First-principles data

PBEsol on rescaled r2SCAN geometries predicts that a pair of boron interstitials in Cu (copper) (Fm-3m, #225) (108-site supercell) (remark: not checked against measurements; the lone B has another site of nearly the same energy; the interaction reaches far, so further shells and periodic images may matter) has a binding energy E_b in the most energetically favorable arrangement identified (positive values indicate attraction) of 0.365 eV. r2SCAN gives a pair of oxygen interstitials in Al (aluminum) (Fm-3m, #225) (108-site supercell, 2.34 Å apart, sharing 2 host neighbours, each O beside 4 Al) (remark: not checked against measurements) a binding energy of the complex (positive if association is favoured) of 0.104 eV.